[r²SCAN] MgAu/AlGaN2 (0001): specific interface energy γ_i = 1.28 J m⁻²
[r²SCAN] NiSb on Ge(001): specific interface energy γ_i = 0.68 J m⁻²
[r²SCAN] NiSi2 on Ga2AsSb(001): specific interface energy γ_i = 1.00 J m⁻²
[r²SCAN] Ti3Rh5/ZnO (000-1): specific interface energy γ_i = 0.72 J m⁻²
[r²SCAN] ScAs/InGaAs2 (001): specific interface energy γ_i = 1.22 J m⁻²
[r²SCAN] α-FeSi2/InAlAs2 (110): specific interface energy γ_i = 1.69 J m⁻²
[r²SCAN] TaRh3/Ge (110): specific interface energy γ_i = 0.39 J m⁻²
[r²SCAN] IrO2/ZnO (0001): specific interface energy γ_i = 1.50 J m⁻²
[r²SCAN] GdB2/AlSb (001): specific interface energy γ_i = 0.55 J m⁻²
[r²SCAN] La/diamond (110): specific interface energy γ_i = 2.90 J m⁻²
[r²SCAN] Sr/GaP (100): specific interface energy γ_i = -2.08 J m⁻²
[r²SCAN] NiSb/4H-SiC (0001): specific interface energy γ_i = 1.55 J m⁻²